Calculated properties

| Formula | Space group | System | Theory | Remark | Transition level above valence band (+2/+1) [eV] | Transition level below conduction band (+2/+1) [eV] | Transition level above valence band (+1/0) [eV] | Transition level below conduction band (+1/0) [eV] |
|---|---|---|---|---|---|---|---|---|
| BaGeTeO$_{6}$ | P312, no. 149 | oxygen monovacancy ($\mathrm{V_{O}}$) | r2SCAN with HSE06 band edges | further charges may be stable | 2.30 | 2.73 | 2.40 | 2.63 |